amorphous InGaZnO4, Zn atom (bonded to 5 O; to 4 O without the defect; 3.96 Å from the defect) at an O vacancy holding one H (charge -1; as H on metal; the missing O was bonded to 1 Ga and 2 Zn; nearest metals Ga at 1.8 Å, Zn at 2.1 Å, In at 2.5 Å, Zn at 3.0 Å and Zn at 3.4 Å) by LAK on r²SCAN geometries (remark: such values missed their lab check; a learned potential made the glass; metals trap two of the electrons, and in HSE06 such forms are almost never as stable as charge +1; includes a lasting rearrangement of the glass; the sign means little, as η is near 1) => zinc-67 quadrupolar coupling C_Q 30.1 MHz